## reduced-density amorphous InGaZnO4 (ρ = 5.24 g cm⁻³), In atom (neighbours O at 2.05, 2.09, 2.13, 2.16 and 2.27 Å; nearest metal Ga at 2.88 Å; 3.35 Å from the defect) at an O vacancy holding two H (charge +1; as two H on metals; the missing O was bonded to 2 Ga and 2 Zn; nearest metals Ga at 1.8 Å, Zn at 2.1 Å, Ga at 2.7 Å, Zn at 3.0 Å and Zn at 3.6 Å)
HSE06 on r2SCAN geometries results
remark: a learned potential made the glass; the structure isn't a minimum in HSE06; this method's Ga and In couplings were 30 to 70% too small in two measured radicals; the isotropic part lacks core polarization; this form is never the stable one in HSE06
isotropic hyperfine parameter a for In-115: -32.7 MHz
principal value of A(¹¹⁵In) with the smallest magnitude: -31.5 MHz
¹¹⁵In hyperfine coupling tensor principal component (intermediate in magnitude): -32.1 MHz
strongest principal hyperfine coupling to the indium-115 nucleus: -34.4 MHz